DFT results

EuBa₃Br₄F₄ (P4mm, tetragonal) / r²SCAN+rVV10 / Ba 5p electron count per atom (filled states) 5.9 / VBM-referenced center of mass of the occupied Ba 5p partial DOS -14.39 eV / Eu 5d electron count per atom (filled states) 0.7 / VBM-referenced center of mass of the occupied Eu 5d partial DOS -6.13 eV / Eu 4f electron count per atom (filled states) 7.0 / VBM-referenced center of mass of the occupied Eu 4f partial DOS -0.08 eV
TmNiAl (P-62m) / r²SCAN / unscreened intraband plasma energy 4.27 eV / lowest principal unscreened plasma frequency 3.49 eV / lowest bulk plasmon energy 15.52 eV / solar absorptance of an opaque sample 40 % / daylight transmittance of a 10 nm film 22 % / hyperbolic window width 0.00 eV
CaAg10Al2 (Fmmm) / r²SCAN / mean net atomic charge of Ca from Bader analysis 1.46 e / mean net atomic charge of Ag from Bader analysis -0.34 e / mean net atomic charge of Al from Bader analysis 0.97 e
CeNa₆O₅ (I4mm, tetragonal) / r²SCAN shifted to the HSE06 gap / direct absorption edge (α = 1 μm⁻¹) 4.22 eV / computed blueshift of the absorption onset from the bandgap 0.14 eV / direct absorption edge (α = 10 μm⁻¹) 4.42 eV / direct-transition absorption coefficient α(589 nm) 0.00 per μm / theoretical maximum power conversion efficiency of a 0.5 μm thick solar cell from direct absorption 0.0 %